Simulation summary

1. cesium lithium gallium chloride (Cs<sub>2</sub>LiGaCl<sub>6</sub>) (space group P-3m1, no. 164): HSE06 computed band gap 4.9 eV